DFT results

Q: What does r²SCAN+rVV10 give for the band of the O-H stretch of weakly hydrogen-bonded OH bonded to Si (one mode per cell) at the reacting site before the step Al-O-H* + Hf(NMe2)4 → Al-O-Hf(NMe2)3* + HNMe2 (earlier: AlMe3 monomer binds at O-H and loses Me as CH4, then H2O replaces the grafted group's Me with OH, releasing CH4 (twice)) on hydroxylated α-cristobalite SiO2(101) (single silanols, 4.9 OH/nm²) (lateral cell size 1.6 nm²) (remark: such values missed their lab check in r2SCAN+rVV10)?
A: The harmonic wavenumber is 3773 cm-1 and the ν̃_harm with H replaced by ²H is 2748 cm-1.